Computed values

| crystal | space group | case | functional | remark | result | measured |
|---|---|---|---|---|---|---|
| Ti2Sc2ON2 | R-3m | - | r²SCAN | - | formation energy per atom -2.2 eV atom⁻¹ | - |
| AgKTeS3 | P2_1/c | phosphorus atom occupying a sulfur lattice site (P_S) | the study of a defect (r2SCAN+rVV10, against HSE06's band edges, with one trapped carrier's self-interaction removed) | - | E_peak of the acceptor emission 1.17 eV; formation energy of the defect with the Fermi level at mid-gap, under growth conditions that favour it 3.13 eV | - |
| LaLuB2O6 | R-3 | - | r2SCAN+U ΔSCF, scaled to measurement | - | estimated position of the lowest-energy 4f–5d absorption of trivalent cerium 3.78 eV | - |
| RuLaNaH6 | F-43m | - | r²SCAN | - | formation energy per atom -0.6 eV atom⁻¹ | - |
| TaHf3C4 | Pm-3m | - | r²SCAN | - | K_0 270 GPa | - |
| Mg12Sb6ON17 | P1 | (101) slab | r²SCAN | may be polar | E_surf 1.6 J/m² | - |
| BeSi4O9 | Aem2 | - | r²SCAN | - | K_0 57 GPa | - |
| Hf16Sc22N39 | P3m1 | - | r2SCAN+rVV10 | - | mean atomic volume 11 Å3/atom | - |
| Cu2B2SeS3 | C2 | - | r²SCAN | - | calculated E_g^dir 1.80 eV | - |
| Mo2Ta7RbN10 | P-6m2 | - | PBEsol | - | formation energy per atom -1.1 eV atom⁻¹ | - |
| BaSi5BO2N7 | P1 | - | r²SCAN | - | formation energy per atom -1.7 eV atom⁻¹ | - |
| OsLa3 | Pnma | - | r²SCAN | - | formation energy per atom -0.2 eV atom⁻¹ | - |
| LiB2C2 | R-3m | (0001) slab | r2SCAN+D4 | - | electron work function 6.1 eV | - |
| CrTa11Ge24 | C222 | - | r²SCAN | - | ρ 10.94 g/cm³; energy above the convex hull of competing phases 45 meV/atom; atomization energy per atom 5.27 eV atom⁻¹; electronic density of states at the Fermi level N(E_F) 0.38 per eV per atom | - |
| Pb2BaNa2TeSe3 | R3m | - | HSE06 with spin-orbit coupling | - | difference between the direct and fundamental band gaps (HSE06+SOC) 0.00 eV; spin–orbit lowering of the HSE06 gap E_g 0.69 eV | - |
| GaAs | Pnma | - | vdW-DF3-opt2 | - | formation energy per atom -0.1 eV atom⁻¹ | GaAs (F-43m): formation enthalpy = -17 kcal/mol (298 K) |